Ga4AlAs5 (I-4) (+1% biaxial strain in the (001) plane) was studied in SCAN, where its directionally averaged hole effective mass (harmonic mean) equals 0.134 mₑ, its E_strained − E_unstrained equals 1.618 meV per atom and its average in-plane stress (tensile positive) equals 1.190 GPa. Within DFT (PBEsol), Er2SbSe (R-3m) is found to have a D_calc of 8.359 g/cm3, an avg. NN distance rNN of 2.966 Å, an a of 4.221 Å, a c-axis length of 20.68 Å and a mean bond length between the Er site and its 6 nearest neighbours of 2.985 Å. EuMg2Ag4 (I4/mmm) was studied in WC, where its total magnetic moment per atom equals 1.00 μ_B/atom. Within PET-MAD-S 1.6 (machine-learned potential), MgSc2Ge2 (magnesium scandium germanide) (P4/mbm) (+2.25% shear strain between [001] and [110]) is found to have an E_strained − E_unstrained of 2.136 meV per atom and a shearing stress (τ) of 1.577 GPa. Ni5GaSi (nickel gallium silicide) (P4/mmm) was studied in TM, where its atomic volume equals 11.4 Å3/atom. ZrMnGe (zirconium manganese germanide) (I4/mmm) was studied in r2SCAN meta-GGA, where its calculated E_gap equals 0.00 eV. Within DD-r²SCANH, AlSiTaO6 (P42nm) is found to have a calculated E_gap of 4.93 eV. Within DFT (PBEsol), SrCuSeF (P4/nmm) (-0.75% biaxial strain in the (001) plane) is found to have a photon energy at which the absorption coefficient reaches 10 μm⁻¹ of 2.623 eV, a spectral reflectance at 589 nm of 24.66 %, a RI at 589 nm of 2.947, an extinction coefficient at 589 nm of 0.260, a RI at 193 nm of 2.545 and an extinction coefficient at 193 nm of 2.163. CrCu3 intermetallic (I4/mmm) was studied in r2SCAN meta-GGA, where its electronic density of states near the Fermi level (within about 0.4 eV) equals 0.276 states/eV per atom, its Hill-averaged shear modulus GH equals 59.34 GPa, its Young's modulus (Voigt–Reuss–Hill average) equals 155.9 GPa, its max. atomic spin moment ms equals 3.485 μ_B, its Voigt-Reuss-Hill Poisson ratio ν_VRH equals 0.314 and its aggregate compressional wave velocity VP equals 5.178 km/s. Within DFT (PBEsol), Cu4CdHgBr8 (copper cadmium mercury bromide) (Amm2) is found to have a bulk modulus of 20 GPa. Within SevenNet-l3i5 (machine-learned potential), GaIn2AlP3Sb (Pm) is found to have an atomic volume of 25.6 Å3/atom. Within TM, Pt2CuZn intermetallic (Pmmm) is found to have a formation energy from the elements of -0.37 eV per atom. NbRuGe (niobium ruthenium germanide) (P-6m2) was studied in revTPSS, where its atomic volume equals 15.1 Å3/atom. Co6NiPd intermetallic (Pm) (Pm order with 56% unlike pairs) was studied in EAM (force field), where its energy relative to the ordered Pmm2 structure equals -1.034 meV per atom. Rb2VBr5 (rubidium vanadium bromide) (I4mm) (-2.4% uniaxial strain along [001]) was studied in r2SCAN meta-GGA, where its a equals 7.931 Å, its c-axis length equals 9.247 Å, its D_calc equals 3.548 g/cm3, its avg. NN distance rNN equals 2.753 Å, its shortest center-to-vertex distance in the V coordination polyhedron equals 2.342 Å and its longest V–X distance (X = first-shell neighbor) equals 2.520 Å. SrLi2Pd intermetallic (Cmcm) was studied in r2SCAN meta-GGA, where its atomic volume equals 23.6 Å3/atom.